SnAg$_4$La (F$\bar{4}$3m, No. 216), neutral lanthanum vacancy defect, simulation box of 24 atoms; HSE06; density of states within about 0.4 eV of the Fermi level 0.236 states/eV per atom
GaCuZr (F$\bar{4}$3m, No. 216), substitutional scandium on the zirconium site, substitution level 1/8; r2SCAN; density of states within about 0.4 eV of the Fermi level 0.495 states/eV per atom
ordered BaIn$_2$Ge$_{0.5}$Sn$_{1.5}$ (P$\bar{4}$m2, No. 115), neutral germanium on the indium site (site 1 of 3), simulation box of 30 atoms; HSE06; density of states within about 0.4 eV of the Fermi level 0.316 states/eV per atom
Ba2In7Al (P-4m2), neutral H interstitial, 40-atom cell; MS-PBEl; density of states within about 0.4 eV of the Fermi level 0.283 states/eV per atom
Sc3RhCu2Al3 (P-62m); r2SCAN; density of states within about 0.4 eV of the Fermi level 0.665 states/eV per atom
Sc$_4$Te$_4$Se (C2/m, No. 12); LDA; density of states within about 0.4 eV of the Fermi level 0.477 states/eV per atom
Co$_5$Fe$_2$Ge (Pbam, No. 55), substitutional silicon on the germanium site, substitution level 1/4; r2SCAN; density of states within about 0.4 eV of the Fermi level 0.614 states/eV per atom; spin polarisation near the Fermi level -47.42 %; net spin moment of the cell 54.72 μB; largest spin moment on one atom 3.039 μB
Zn$_{14}$AgHf (Amm2, No. 38), neutral zinc vacancy defect (next to 2 Ag, 2 Hf and 7 Zn), simulation box of 32 atoms; HSE06; density of states within about 0.4 eV of the Fermi level 0.237 states/eV per atom
Fe3Pt2Ni7 (P4/mmm), Mn substituting for Ni (next to 4 Fe and 8 Ni), 1 in 28; PBEsol; density of states within about 0.4 eV of the Fermi level 0.932 states/eV per atom; spin polarisation near the Fermi level -51.24 %; net spin moment of the cell 59.73 μB; largest spin moment on one atom 3.064 μB
Pd5Au (C2/m), neutral Au-on-Pd antisite (site 3 of 3), 36-atom cell; HISS; density of states within about 0.4 eV of the Fermi level 1.005 states/eV per atom
1T-titanium diselenide, substitutional tin on the selenium site, substitution level 1/18; MS-PBEl; density of states within about 0.4 eV of the Fermi level 0.471 states/eV per atom
In$_4$SnMnS$_8$ (R3m, No. 160), neutral sulfur vacancy defect (next to 3 In and 1 Sn), simulation box of 28 atoms; LDA (remark: not the ground state); density of states within about 0.4 eV of the Fermi level 0.295 states/eV per atom; spin polarisation near the Fermi level -24.72 %; net spin moment of the cell 4.547 μB; largest spin moment on one atom 3.430 μB
RuV$_5$Ge$_2$ (P$\bar{4}$m2, No. 115); HISS; density of states within about 0.4 eV of the Fermi level 0.376 states/eV per atom
Sc2CoPt3Si4 (P-4m2), As substituting for Si (site 3 of 3), 1 in 16; PBEsol; density of states within about 0.4 eV of the Fermi level 0.485 states/eV per atom
MoZrS$_4$ (P$\bar{3}$m1, No. 164); r2SCAN; density of states within about 0.4 eV of the Fermi level 0.229 states/eV per atom
Cr3Si-type RhNb$_3$, substitutional gold on the rhodium site, 25% Au-doped; HSE06; density of states within about 0.4 eV of the Fermi level 0.736 states/eV per atom